DFT results

At the HSE06 with r2SCAN's spin-orbit shift level, a bilayer with InOBr on top of In2Se3-tet shows a calculated lower sheet's gap of 1.50 eV and a calculated upper sheet's gap of 3.65 eV. According to r2SCAN+rVV10 with HSE06 band edges, the hexagonal ZnO(0001)A/trigonal MgBr2(0001) interface has a valence offset (film less substrate) of -0.270 eV and a conduction offset (film less substrate) of -3.21 eV. At the r2SCAN+rVV10 level, rhombohedral MgPdF6(01-12) covered by γ-Bi2MoO6(120) shows a work of separation of 0.454 J/m², a shortest distance across of 1.94 Å and an interface dipole of -0.851 eV. According to HSE06 with spin–orbit coupling, the AlGaSb (43.75% Al)–AlGaSb (50% Al) heterointerface on In0.25Al0.75Sb(001) has an electron barrier from the first layer into the second of 0.0684 eV, a hole barrier from the first layer into the second of 0.0341 eV, a calculated first layer's gap of 0.880 eV and a calculated second layer's gap of 0.983 eV. According to r2SCAN+rVV10 with HSE06 band edges, a bilayer with Sb2Te3 on top of InSe (remark: this method failed a lab check: barrier for holes) has a hole barrier from the lower sheet into the upper of -1.21 eV. According to r2SCAN+rVV10, Fm-3m Xe(110) on Cmc21 Mg2PN3(100) has a work of separation of 0.161 J/m², a shortest distance across of 3.24 Å and an interface dipole of -0.355 eV. According to r2SCAN+rVV10, tetragonal Ta4N5(001) covered by bcc Li(100) has a work of separation of 2.11 J/m², a shortest distance across of 1.94 Å and a contact potential of 0.301 eV. According to r2SCAN+rVV10 with HSE06 band edges, the hexagonal LaSeF(10-10)/rhombohedral LiRhO2(10-14) interface has a valence offset (film less substrate) of 0.0749 eV and a conduction offset (film less substrate) of -0.860 eV.